Task: estimate the r2SCAN result for half-Heusler TiCoSb [F-43m].
Answer: lowest optical-branch frequency at the BZ center (negative for an imaginary mode) 237.0 cm-1, mean high-frequency relative permittivity 18.44, polarization-averaged long-wavelength refractive index 4.294 and optical anisotropy Δn (ne − no) 0.000

Q: What does PBE give for Hf2CrN3 [P-3m1] (+3% biaxial strain in the (0001) plane) (remark: doubtful)?
A: The c-axis length is 7.235 angstrom and the minimum distance from Hf to its nearest neighbors is 2.235 angstrom.

Task: estimate the PBEsol result for orthorhombic Hg5S3SeTe [Imm2, #44].
Answer: cell volume per atom 27.9 Å3/atom

Q: What does PBE give for tetragonal Cd2Mg3O5 [I4/mmm, #139]?
A: The cell volume per atom is 11.7 Å3/atom.